Crystal & Space group & System & Method & Result \\
\hline
NaTiON & #59 & gap: HSE06, wavelength: 589, thickness: 500 & DFT-r2SCAN & calculated Kane energy E$_{P}$ of the lowest direct interband transition 2.08 eV \\
vacancy-ordered double perovskite cesium hexabromostannate & - & - & DFT-r2SCAN & calculated Kane energy E$_{P}$ of the lowest direct interband transition 0.00 eV \\
CsMoAsO$_{6}$ & #62 & - & DFT-r2SCAN & calculated Kane energy E$_{P}$ of the lowest direct interband transition 0.28 eV \\
Rb$_{3}$Ga$_{5}$Al$_{4}$ & #119 & - & DFT-r2SCAN & calculated Kane energy E$_{P}$ of the lowest direct interband transition 0.20 eV; calculated optical absorption edge minus bandgap 0.18 eV \\
BaP$_{8}$ & #2 & gap: HSE06, wavelength: 589, thickness: 500 & DFT-r2SCAN & calculated Kane energy E$_{P}$ of the lowest direct interband transition 0.37 eV \\
Ag$_{2}$HgF$_{4}$ & #96 & - & r²SCAN+rVV10 & calculated Kane energy E$_{P}$ of the lowest direct interband transition 0.00 eV \\
Na$_{2}$Ba$_{2}$Po$_{2}$O & #139 & - & DFT-r2SCAN & calculated Kane energy E$_{P}$ of the lowest direct interband transition 0.00 eV \\
RbInSi2S6 & I4/mcm & gap: HSE06, wavelength: 589, thickness: 500 & r²SCAN+rVV10 & calculated Kane energy E$_{P}$ of the lowest direct interband transition 0.00 eV \\
RbNaO & #129 & - & r²SCAN+rVV10 & calculated Kane energy E$_{P}$ of the lowest direct interband transition 3.25 eV \\
Ca2P2Se6 & P21/c & - & r²SCAN+rVV10 & calculated Kane energy E$_{P}$ of the lowest direct interband transition 0.25 eV \\
IrReAs$_{2}$Te$_{2}$ & #4 & gap: HSE06, wavelength: 589, thickness: 500 & r²SCAN+rVV10 & calculated Kane energy E$_{P}$ of the lowest direct interband transition 0.08 eV \\
AlSeF & #187 & - & r²SCAN+rVV10 & calculated Kane energy E$_{P}$ of the lowest direct interband transition 0.16 eV \\
Cs3TaSe4 & Pnma & - & r²SCAN+rVV10 & calculated Kane energy E$_{P}$ of the lowest direct interband transition 0.00 eV \\
In$_{3}$AlF$_{6}$ & #58 & - & DFT-r2SCAN & calculated Kane energy E$_{P}$ of the lowest direct interband transition 0.00 eV \\
KMgSiP2 & C2/m & - & r²SCAN+rVV10 & calculated Kane energy E$_{P}$ of the lowest direct interband transition 0.10 eV; calculated optical absorption edge minus bandgap 0.54 eV \\
K$_{5}$LiSb$_{2}$ & #194 & gap: HSE06, wavelength: 589, thickness: 50 & DFT-r2SCAN & calculated Kane energy E$_{P}$ of the lowest direct interband transition 0.00 eV \\